DFT results

LaNiAs2 (P4/nmm), under biaxial strain of +2% in the (001) plane, other dimensions fixed | HSE06 | calculated electronic band gap 0.0 eV
Ba2AuAg3Ge4 (P-4m2) | PET-OMAD-S (machine-learned potential) | arithmetic mean of the Voigt and Reuss shear moduli 23.53 GPa | polycrystalline Young's modulus (Hill) 63.04 GPa | elastic stiffness constant C11 106.5 GPa | elastic stiffness constant C12 34.33 GPa | elastic stiffness constant C13 53.20 GPa | elastic stiffness constant C33 96.21 GPa
NaInSe2 (R-3m) | mBJ | calculated electronic band gap 2.1 eV
Ni3In2Bi (P6/mmm) | LDA | V/N 17 Å^3/atom
Sc2Ti2BiSb (I4mm) | HSE06 | elastic stiffness constant C33 174.6 GPa | elastic stiffness constant C44 49.87 GPa | Voigt-Reuss-Hill Poisson ratio ν_VRH 0.278 | longitudinal acoustic velocity (polycrystalline average) 4.842 km s⁻¹ | aggregate shear-wave velocity V_S 2.685 km s⁻¹ | Debye temperature (elastic) 321.1 K
ScBi2Se4 (R-3m) | LDA | V/N 25 Å^3/atom
Al2TaC2 (C2/c) | PBEsol | V/N 12 Å^3/atom
MgCdZn2O4 (R3m), +3% (11-20) biaxial strain | PBEsol | V/N 13 Å^3/atom